Crystal	System	Functional	Remark	Onset of the O K-edge absorption (where the cross-section reaches 0.25 Mb) [eV]	Centroid of the O K-edge absorption (over 528 to 548 eV) [eV]	Peak energy of the O K-edge absorption (1st of 3 peaks) [eV]	Peak energy of the O K-edge absorption (2nd of 3 peaks) [eV]	Peak energy of the O K-edge absorption (3rd of 3 peaks) [eV]
low-density non-crystalline InGaZnO4 (mass density 4.75 g/cm³)	O atom (neighbours Zn at 1.94 Å (which has 4 O), Zn at 1.94 Å (4 O), Zn at 1.98 Å (4 O), Zn at 2.05 Å (4 O)), quenched structure 4, no defects, broadening of 1 eV, energy axis shifted so the ZnO peak matches experiment	LAK with a full core hole on r2SCAN geometries	such values missed their lab check; a learned potential made the glass	531.77	538.77	534.1	536.2	545.1